Calculated properties

Task: estimate the GGA-PBEsol result for MgHgSeTe in Cm.
Answer: calculated band gap 0.00 eV

Q: What does r2SCAN+D3(BJ)-ATM give for MgHgZnS3 in Imm2?
A: The lowest optical phonon at the zone centre (negative if imaginary) is 33.12 cm⁻¹, the mean electronic relative permittivity is 5.575 and the long-wavelength refractive index (mean over directions) is 2.361.

Q: What does rVV10 give for tetragonal In2CdF4 in #139?
A: The calculated smallest direct gap is 1.529 eV.

Task: estimate the r2SCAN+SOC result for tetragonal Mg2Y2HgAu3 in #107.
Answer: volume 20.7 Å³/atom

Q: What does PBEsol+SOC give for tetragonal TiRhAl2 in #99?
A: The density of states within about 0.2 eV of the Fermi level is 0.794 states/eV per atom and the mean Fermi velocity is 2.239 10⁵ m/s.

Q: What does GGA-PBEsol give for Al2NP in P3m1?
A: The lowest optical phonon at the zone centre (negative if imaginary) is 74.89 cm⁻¹.

Task: estimate the r²SCAN result for orthorhombic MoPt3 in #59.
Answer: density of states within about 0.2 eV of the Fermi level 0.658 states/eV per atom

Task: estimate the r2SCAN+D3(BJ)-ATM result for orthorhombic InB3Sb2As2 in #38 (biaxial ε∥ = -1.5%, (001) plane).
Answer: density of states within about 0.2 eV of the Fermi level 0.175 states/eV per atom, energy relative to the unstrained cell 4.031 meV/atom and mean in-plane stress, positive in tension -2.406 GPa

Task: estimate the r²SCAN result for orthorhombic LaZn2GaAl in #44.
Answer: volume 19.6 Å³/atom

Q: What does PET-OMAD-S (machine-learned potential) give for orthorhombic MgRhZn in #38?
A: The bulk modulus is 117 GPa.

Q: What does DFT-LDA give for tetragonal Cu2InGaTe4 in #121?
A: The shear modulus (Hill average) is 22.44 GPa, the Young's modulus (Hill average) is 59.44 GPa, the elastic constant C11 is 75.99 GPa, the elastic constant C12 is 47.19 GPa, the elastic constant C13 is 46.96 GPa and the elastic constant C33 is 73.90 GPa.

Q: What does r2SCAN+D3(BJ) give for trigonal Zr2Sn3S4Se6 in #156?
A: The density is 5.103 g/cm³, the mean distance to the nearest neighbour is 2.643 Å, the lattice constant a is 3.753 Å, the lattice constant c is 30.43 Å and the mean distance from the Zr site to its 6 nearest neighbours is 2.632 Å.